Computed values

r²SCAN+rVV10 with HSE06 band edges gives the RuSi(100)/SnSe2(0001) heterojunction a valence band offset E_v(film) − E_v(substrate) of 0.79 eV and a conduction band offset E_c(film) − E_c(substrate) of 0.22 eV.

r²SCAN+rVV10 with HSE06 band edges predicts that the Ga2Se3(010)/PrAlO3(10-14) heterojunction (remark: 4f levels left out) has a valence band offset E_v(film) − E_v(substrate) of 2.88 eV and a conduction band offset E_c(film) − E_c(substrate) of -0.51 eV.